Calculated properties

At the r2SCAN+rVV10 level, CaInBr3 (Cmcm) shows a calculated band gap of 3.3 eV.